Simulation summary

We ran MACE-MPA-0 (machine-learned potential) on HgS₂Sn (space group R-3m, No. 166) (remark: without LO-TO splitting) and found that its highest zone-center phonon is 166 cm⁻¹.

We ran SCAN on IrNiSi₂ (space group Pmn2₁, No. 31) and found that its density of states within about 0.2 eV of the Fermi level is 0.163 states/eV per atom.

We ran BLYP on Ti2HfCN2 (space group Immm) (remark: doubtful: it includes the strain energy of another functional's geometry) and found that its energy relative to the Imm2 order is 4.207 meV/atom.

We ran LDA (VWN) on CdPbSSe (space group R3m, No. 160) (at a pressure of 2 GPa) and found that its electron effective mass is 0.20 electron masses.

We ran PET-OMat-S (machine-learned potential) on Mo₂NbRu (space group Fm-3m, No. 225) and found that its bulk modulus is 223 GPa.

We ran DFT (PBE) on InLi₂LuO₄ (space group I-4m2, No. 119) and found that its computed band gap is 2.54 eV.

When Ga₃NO₃ (space group P6₃/m, No. 176) ((0001) biaxial strain, ε = +1%) is calculated with DFT (PBE) (remark: doubtful: so small a gap may close between the k-points), the computed band gap is 0.07 eV.

We ran DFT (PBE) on HfPtSi₂ (space group Pmn2₁, No. 31) ((001) biaxial strain, ε = -1.2%) and found that its volume is 15.5 Å³ per atom.